Calculated properties

When tetragonal Ti8In (#139) is calculated with DFT-PBEsol, the length of lattice vector a is 8.867 Å, the c-axis lattice parameter is 3.908 Å, the calculated density is 5.380 g/cc, the mean NN distance is 2.804 Å and the mean Ti–neighbor distance (12 nearest neighbors) is 2.887 Å.
We ran DFT (LDA) on rhombohedral GaTe (#166) and found that its mean density of states in a window of roughly ±0.4 eV centred on EF is 0.043 states/eV per atom.
When monoclinic Nb8Ni3Pt (#12) is calculated with DFT-PBEsol, the E_form is -0.19 eV atom⁻¹.
When a niobium-on-silicon substitution (NbSi) (6-fold site) in γ-Si3N4 (16.7% Nb doping) is calculated with DFT-PBEsol (remark: doubtful: the moment doesn't fit the electron count, so bands are partly filled on this k-mesh), the total spin moment ms of the cell is 0.645 μB and the maximum site-projected spin moment is 0.306 μB.
When the (101) surface of Y5RhPd4 (P4/mmm) (10.1 Å film) is calculated with hybrid DFT (HSE06), the calculated band gap Eg is 0.00 eV.
We ran optB86b-vdW on a neutral magnesium-on-scandium antisite (MgSc) in cubic MgSc2In (#225) (32 atoms per supercell, pure elements as reference) (remark: doubtful: it includes the strain energy of another functional's geometry) and found that its formation enthalpy is 0.46 eV.
We ran hybrid DFT (HSE06) on the (11-20) facet of rhombohedral TiNbMo4Ru2 (#166) (6.6 Å thick) (remark: doubtful: it includes the strain energy of another functional's geometry) and found that its surface energy is 2.71 J m-2.
We ran HSE12s on the (100) surface of Ag2Zn2Sn (P4/mbm) (11.8 Å film) and found that its calculated band gap Eg is 0.00 eV.